DFT results

Q: What does DFT-PBEsol give for Ta3Pd (space group Cmmm, #65)?
A: The cell volume per atom is 16.8 Å³/atom.

Task: estimate the HSE03 result for MnCoSb (space group Fm-3m, #225).
Answer: N(E) within ~0.4 eV of E_F 0.357 states/eV per atom, spin polarization ratio near the Fermi energy 9.69 % and largest local spin magnetic moment μ_spin 3.999 Bohr magnetons

Q: What does DFT-PBEsol give for CdC2N2S2 (space group C2/c, #15)?
A: The cell volume per atom is 18.6 Å³/atom.

Task: estimate the DFT-HSE06 result for TiCu2(010) surface (space group Cmcm, #63) (11.3 Å thick film).
Answer: calculated bandgap 0.00 eV